{"compound": "monoclinic Al2In2S3Te3", "space_group": "Cm", "method": "PET-MAD-S 1.6+D3(BJ) (machine-learned potential)", "remark": "doubtful: the cell and its end members may not have kept one structure", "energy of mixing from InAlS3 and InAlTe3 in the C2/m structure [meV/atom]": 27.75}